{"compound": "PbSnSTe", "space_group": "Cm", "method": "PBE", "average volume per atom [Å³/atom]": 29.9}
{"compound": "MoSSe", "space_group": "P63mc", "system": "sheet, 3 layers", "method": "PBE+D3(BJ)", "remark": "doubtful", "conduction band minimum below the vacuum level [eV]": 3.60}